First-principles data

Q: What does r²SCAN+rVV10 give for CrHfTiO7 [P-1, #2]?
A: The density is 4.92 g/cm³, the energy relative to the most stable decomposition products is 9 meV per atom and the atomisation energy per atom is 6.37 eV/atom.

Task: estimate the r²SCAN result for Ni2TaSi [Imm2, #44].
Answer: density 10.83 g/cm³, energy relative to the most stable decomposition products 66 meV per atom, atomisation energy per atom 6.05 eV/atom and density of states at the Fermi energy 0.54 per eV per atom

Q: What does r²SCAN+rVV10 give for InTaS4 [P63/mmc, #194]?
A: The density is 5.58 g/cm³, the energy relative to the most stable decomposition products is 250 meV per atom, the atomisation energy per atom is 4.58 eV/atom and the density of states at the Fermi energy is 0.61 per eV per atom.

Task: estimate the r²SCAN result for CaFeIrSi2 [I-4m2, #119].
Answer: density 7.04 g/cm³, energy relative to the most stable decomposition products 23 meV per atom, atomisation energy per atom 5.32 eV/atom and density of states at the Fermi energy 0.38 per eV per atom

Task: estimate the vdW-DF3-opt2 result for LaBiOSeS [P4/nmm, #129].
Answer: density 6.61 g/cm³ and energy relative to the most stable decomposition products 13 meV per atom

Q: What does r²SCAN+U give for NiSc3O6 [P1, #1]?
A: The density is 4.26 g/cm³ and the energy relative to the most stable decomposition products is 48 meV per atom.

Task: estimate the r²SCAN result for RuAl2Si [Pmma].
Answer: density 5.00 g/cm³, energy relative to the most stable decomposition products 155 meV per atom, atomisation energy per atom 4.96 eV/atom and density of states at the Fermi energy 0.31 per eV per atom

Q: What does r²SCAN+rVV10 give for Ta3Bi5 [P21/m, #11]?
A: The density is 11.53 g/cm³, the energy relative to the most stable decomposition products is 20 meV per atom, the atomisation energy per atom is 4.70 eV/atom and the density of states at the Fermi energy is 0.50 per eV per atom.